Calculated properties

Ba3NF3 [P21/m, no. 11], (010) surface, 4.0 Å film | HISS | calculated E_g^dir 1.899 eV
In2CuPd9 [P4/mmm, no. 123], V(Pd)^0 (site 1 of 4), 24-atom cell, from the pure elements | HSE06 (remark: doubtful: it includes the strain energy of another functional's geometry) | E_f 1.1 eV
SnHf3S8 [P2/m, no. 10], atomically thin sheet, 1 layer | HSE06+D3(BJ) | E_vac − E_VBM 7.2 eV
Pd2TeSeI4 [Pm, no. 6] | MS-B86bl | calculated energy gap 0.0 eV
ordered Rb0.5K0.5AgTe [P-3m1, no. 164] | PBEsol | effective mass of electrons 0.06 m_0
Ca2RuAgO6 [R3], Sr substituting for Ca (site 1 of 2), 1 in 14 | HSE06 | calculated widest gap in the density of states around E_F 1.067 eV | calculated occupied-unoccupied gap 1.067 eV | net μ_spin per cell 7 Bohr magnetons | largest single-site spin moment (m_max) 1.591 Bohr magnetons
Al2AgMn [P4/mmm, no. 123], (110) surface, 9.8 Å film | r2SCAN | calculated energy gap 0.0 eV
Al2AuPtLa, slab cut parallel to the (100) plane, about 9 Å thick (on the ordered crystal's own axes), with Cd for the outermost Al | PBEsol | electron work function 3.9 eV
Al4RuSc5 [P4/mmm, no. 123], (110) surface, 4.7 Å film | optPBE-vdW | DOS within ~0.2 eV of E_F 0.866 states/eV per atom
La3Ir4P4 [Immm], neutral La interstitial, 33-atom cell | PBEsol | DOS within ~0.4 eV of E_F 0.461 states/eV per atom
ZrAuInTe3 [Cmcm, no. 63] | SG4 | DOS within ~0.4 eV of E_F 0.244 states/eV per atom
AgF3 [Im-3, no. 204], O(i)^0, 32-atom cell, F-rich | r2SCAN | E_f 1.5 eV
MnRh6Al5 [Cmmm] | r2SCAN | heat of formation -1.1 eV per atom
ordered Ga0.25Al0.75As0.25Sb0.75 [P3m1, no. 156] | PBEsol | minimum optical phonon frequency ω_min at the Γ point (imaginary modes negative) 39.40 cm-1
YGeS [P4/nmm, no. 129] | PBEsol | DOS within ~0.2 eV of E_F 0.335 states/eV per atom
RhMg2Ca [Pnma, no. 62], Mg(Ca)^0, 32-atom cell | r2SCAN | average nearest-neighbor outward relaxation at the defect site -0.072 angstrom | maximum host-atom displacement 0.120 angstrom
Sn2Si3Ge [P21, no. 4] | PBEsol | Ge–neighbour distance averaged over the 4 closest atoms 2.594 angstrom | Sn–neighbour distance averaged over the 4 closest atoms 2.700 angstrom
Zr3Fe2Si4 [C2/m, no. 12], Ti(Zr) (13-fold site), 1 in 9 | PBEsol | substitutional energy 0.4 eV
BiSb2GaTe6 [P1, no. 1] | HSE12s | calculated E_g^dir 0.981 eV
Hf2ZrC2N [P-3m1], (10-10) surface, 11.3 Å film | PBEsol | calculated energy gap 0.0 eV
Bi2Ta3S6 [P63/mcm, no. 193], He(i)^0, 44-atom cell | PBEsol | DOS within ~0.4 eV of E_F 0.369 states/eV per atom
ordered Cs0.5Rb0.5SrSb [P4mm, no. 99] | optB88-vdW | Θ_D (elastic) 123.8 K
Pb2Ti3O8 [C2/m], (110) surface, 16.0 Å film | LDA+U | E_vac − E_VBM 5.6 eV
ZnIrMg [I4mm, no. 107] | r2SCAN | length of lattice vector a 3.153 angstrom | length of lattice vector c 8.951 angstrom | mass density 10.52 g/cc | mean NN distance 2.617 angstrom | smallest interatomic separation 2.578 angstrom